formula; symmetry; system; method; remark; magnetic moment per atom [μB per atom]
monoclinic ordered Hf₀.₅Ti₀.₅I₂.₅Br₀.₅; Cm, No. 8; 1 + 1 superlattice; TM; doubtful: the k-mesh, or the interpolation on it, may be too coarse; 0.10
Pt2Pd2Ni2AlGa; Pmmm; 2 + 2 superlattice; DFT-PBEsol; -; 0.13
orthorhombic zirconium hafnium chromium selenide (ZrHfCrSe); Pmma, No. 51; 2 + 2 superlattice; DFT-PBEsol; -; 0.51
orthorhombic Zn₃Ir₃Co₂ intermetallic; Pmmn, No. 59; 2 + 2 superlattice; DFT-r2SCAN; -; 0.52
orthorhombic AgCdZn₄NiFe; Pmm2, No. 25; 2 + 2 superlattice; DFT-PBEsol; doubtful; 0.29
trigonal ordered Fe₂In₀.₅Ga₀.₅; P-3m1, No. 164; 2 + 2 superlattice; DFT-HSE06; -; 1.76
monoclinic NbMoIr₂Co₄ intermetallic; C2, No. 5; 2 + 2 superlattice; BEEF-vdW; -; 0.28
orthorhombic Ti₂AgAu intermetallic; Pmm2, No. 25; 3 + 3 superlattice; DFT-r2SCAN; -; 0.63